Simulation summary

* monoclinic Cs4Be3O5 (space group C2/c): r²SCAN mh* (9° from c*) 4.7 m_e, b-axis hole mass mh,b 7.9 m_e, effective mass of holes at 9° to the a-axis 17 m_e
* orthorhombic Sr3GeBr2 (space group Immm): r2SCAN+rVV10 a-axis hole mass mh,a 0.14 m_e, b-axis hole mass mh,b 1.4 m_e, effective hole mass along the crystallographic c axis 3.0 m_e
* Ba2CdZnAs2F2 (space group P-4m2): r²SCAN hole effective mass in the ab plane 0.36 m_e
* BIBO (bismuth triborate): r²SCAN effective mass of holes at 3° to the a-axis 1.4 m_e, b-axis hole mass mh,b 2.0 m_e, mh* (3° from c*) 22 m_e
* SmBiW2O9 (space group Pnma): r²SCAN effective hole mass along the crystallographic c axis 2.8 m_e, b-axis hole mass mh,b 3.6 m_e
* monoclinic C4H2Cl2N2S (space group P21/c): r2SCAN+rVV10 mh* (3° from c*) 5.7 m_e, b-axis hole mass mh,b 10 m_e, effective mass of holes at 3° to the a-axis 13 m_e
* triclinic LiCo(PO4)F (space group P-1): r2SCAN+U hole effective mass at 11° from [11−1] 1.8 m_e, hole effective mass at 20° from [1−10] 6.4 m_e, hole effective mass at 17° from [111] 34 m_e
* monoclinic CsRb2Pb2Br7 (space group C2/m): r2SCAN+rVV10 a-axis hole mass mh,a 0.23 m_e, b-axis hole mass mh,b 0.23 m_e, hole effective mass mh* normal to the (001) plane 39 m_e
* C12H44N4O16P4 (space group P-1): r2SCAN+rVV10 effective mass of holes at 21° to the a-axis 33 m_e
* monoclinic BaPdO(AsO4) (space group C2/c): r²SCAN hole effective mass at 16° from [10−1] 2.7 m_e, hole effective mass at 11° from [101] 3.9 m_e, b-axis hole mass mh,b 4.0 m_e
* rhombohedral Ba3SrIrO6 (space group R-3c): r²SCAN hole effective mass in the ab plane 3.5 m_e, effective hole mass along the crystallographic c axis 2.1 m_e
* trigonal Na3Al(BO3)2 (space group P-3m1): r²SCAN hole effective mass in the ab plane 1.1 m_e
* tetragonal La2ThPN5 (space group I4/mcm): r²SCAN hole effective mass in the ab plane 0.61 m_e, effective hole mass along the crystallographic c axis 9.6 m_e
* tetragonal Ba2Y2O5 (space group P4/mmm): r²SCAN hole effective mass in the ab plane 1.1 m_e
* Th2S3-type titanium(III) oxide: r2SCAN+U b-axis hole mass mh,b 2.7 m_e, a-axis hole mass mh,a 3.0 m_e, effective hole mass along the crystallographic c axis 8.8 m_e
* mullite-type LaMn2O5: r2SCAN+U effective hole mass along the crystallographic c axis 5.7 m_e, a-axis hole mass mh,a 6.0 m_e